At the rev-vdW-DF2 level, the reaction Hf(CH3)2Cp2* + H* → Hf(CH3)2(Cp)* + CpH* on Si-terminated HfSi(210) (axes b < c < a) (remark: this method missed its lab check; only an estimate, as no saddle converged) shows an activation barrier from the separately adsorbed reactants of 0.89 eV.
According to optB88-vdW//rev-vdW-DF2, the reaction TiCp2* + H* → Ti(Cp)* + CpH* on Si-terminated C49-TiSi2(021) (axes a < c < b) (remark: the same calculation in rev-vdW-DF2 missed its lab check; the surface itself rearranges; the saddle is only one stage's, and another may be higher; DFT didn't follow the whole path) has an activation barrier from the separately adsorbed reactants of 1.10 eV.
At the r2SCAN+rVV10//rev-vdW-DF2 level, MoH<sub>2</sub>* + H* → MoH* + H<sub>2</sub>* on Si-terminated Mo<sub>5</sub>Si<sub>3</sub>(110) (remark: the same calculation in rev-vdW-DF2 missed its lab check; a much lower path may exist) shows an activation barrier from the separately adsorbed reactants of 2.19 eV.
At the r2SCAN+rVV10//rev-vdW-DF2 level, the reaction of adsorbed CH<sub>3</sub>OH with adsorbed I to give adsorbed CH<sub>3</sub>O and adsorbed HI on Mo(321) pre-covered with 5.4 I atoms per nm² (1.11 nm² cell) (remark: the same calculation in rev-vdW-DF2 missed its lab check on clean surfaces' barriers) shows an activation barrier from the separately adsorbed reactants of 0.59 eV and a reverse activation barrier from the separately adsorbed products of 0.21 eV.
At the r2SCAN+rVV10//rev-vdW-DF2 level, the elementary step CH<sub>3</sub>C* + O* → CH<sub>2</sub>C* + OH* on Rh(100) (remark: the same calculation in rev-vdW-DF2 missed its lab check) shows an activation barrier from the separately adsorbed reactants of 1.38 eV.
According to optB88-vdW//rev-vdW-DF2, acac(ads) + HCOOH(ads) → Hacac(ads) + HCOO(ads) on Pt(111) (Hacac: acetylacetone (enol), acac: acetylacetonate) (remark: the same calculation in rev-vdW-DF2 missed its lab check) has an activation barrier from the separately adsorbed reactants of 0.02 eV.
At the r2SCAN+rVV10//rev-vdW-DF2 level, the reaction Ir(EtCp)(cod)* + O* → Ir(EtCp)* + cyclo[CH(O)CH2CH2CHCHCH2CH2CH]* on Ir(100) (cod: 1,5-cyclooctadiene) (remark: the same calculation in rev-vdW-DF2 missed its lab check; the path may rise further; only an estimate, as no saddle converged) shows an activation barrier from the separately adsorbed reactants of 0.73 eV.
At the RPBE//rev-vdW-DF2 level, the reaction Hf(CH<sub>3</sub>O)* + H* → Hf* + CH<sub>3</sub>OH* on Hf/N-terminated HfN(100) (remark: the saddle is only one stage's, and another may be higher; DFT didn't follow the whole path) shows an activation barrier from the separately adsorbed reactants of 2.76 eV.
At the optB88-vdW//rev-vdW-DF2 level, the elementary step MoI<sub>4</sub>* + H* → MoI<sub>3</sub>* + HI* on hexagonal MoSi<sub>2</sub>(10-11) with Si termination (remark: the same calculation in rev-vdW-DF2 missed its lab check; the surface itself rearranges; the path's real top is probably higher; only an estimate, as no saddle converged; further bonds break past the saddle) shows an activation barrier from the separately adsorbed reactants of 1.07 eV.
According to RPBE//rev-vdW-DF2, the reaction Ru(C6H6)(chd)* + O* → Ru(cyclo[CCHCHCHCHCH])(chd)* + OH* on Ru(10-11) (chd: 1,3-cyclohexadiene) has an activation barrier from the separately adsorbed reactants of 1.46 eV.